tetragonal Ru2MoGa [P4/mmm] was studied in r2SCAN meta-GGA, where its spectral reflectance R(λ) at 450 nm equals 54 %, its spectral reflectance R(λ) at 550 nm equals 57 %, its spectral reflectance R(λ) at 633 nm equals 57 % and its spectral reflectance R(λ) at 650 nm equals 57 %.